First-principles data

[HSE06] Hf4Fe2PdPtSb4 in I-4, tetragonal: Debye temperature from elastic constants = 321.7 K
[r2SCAN] MnAu5Ni6 in Pmm2, orthorhombic (remark: doubtful: it includes the strain energy of another functional's geometry): E_f = 0.11 eV atom⁻¹
[rVV10] 6R-TaSe2 in R3m, rhombohedral, I on the Se site (ISe) (site 3 of 4), 1 in 16: energy of substitution = -0.06 eV
[HSE06] CoNiInSb in Pmma, orthorhombic, neutral B interstitial (B_{i}), 32-atom cell, from the pure elements (remark: doubtful: it includes the strain energy of another functional's geometry): E_form = 1.92 eV
[PET-MAD-S 1.6 (machine-learned potential)] SnGe2Se2Te(110) slab in Cmc21, orthorhombic, 5.7 Å film: specific surface energy = 0.08 J m-2
[r²SCAN+SOC] MgScAu2Si2 in Amm2, orthorhombic, Al on the Si site (AlSi), 1 in 8 (remark: doubtful: it includes the strain energy of another functional's geometry): energy of substitution = 0.16 eV
[HSEsol] LiTiSi2O6 pyroxene(110) slab, 12.6 Å film: maximum spin magnetic moment on a single atom = 0.744 μ_B
[r²SCAN+D3(BJ)] SiSe2 in P21/c, monoclinic, Nb on the Si site (NbSi) (site 2 of 2), 1 in 8: cell spin magnetic moment = 1 μ_B, maximum spin magnetic moment on a single atom = 0.748 μ_B
[vdW-DF-C09] CaRh3GaGe in P-6m2, hexagonal, neutral Ga-on-Ge antisite defect (GaGe), 36-atom cell, from the pure elements (remark: doubtful: it includes the strain energy of another functional's geometry): E_form = 0.22 eV
[r²SCAN+D3(BJ)] Sn3TeSe8 in R-3m, rhombohedral, ultrathin sheet, 1 layer: average nearest-neighbor distance = 2.723 Å, vertical distance between the top and bottom atoms = 3.218 Å, lattice parameter a = 7.696 Å
[r2SCAN] MgPtO3 in R3c, rhombohedral: computed VBM–CBM gap = 1.57 eV
[r2SCAN] L10 AuCu, Co on the Cu site (CoCu), 1 in 16: lattice parameter a = 2.870 Å, lattice parameter c = 3.531 Å, ⟨d_NN⟩ (dopant site, 12-fold coordination) = 2.748 Å, relative change in volume per atom = 0.136 %